1. gas-phase reaction ZrCl2(OH)2 → ZrCl(OH)2 + Cl: PBE0-D3(BJ) Zr-Cl bond length to the leaving ligand in the reactant 2.359 angstrom, overall Wiberg-Mayer bond order between the leaving ligand and the rest of the complex 0.94, compliance-based force constant of the bond that breaks 220 N/m, net Bader charge on the leaving group in the reactant -0.66 e, vertical electronic dissociation energy (unrelaxed fragments) 518 kJ/mol
2. the gas-phase reaction ZrEtCl3 → ZrEtCl2 + Cl: PBE0-D3(BJ) Zr-Cl bond length to the leaving ligand in the reactant 2.334 angstrom, overall Wiberg-Mayer bond order between the leaving ligand and the rest of the complex 1.02, compliance-based force constant of the bond that breaks 230 N/m, net Bader charge on the leaving group in the reactant -0.62 e, vertical electronic dissociation energy (unrelaxed fragments) 523 kJ/mol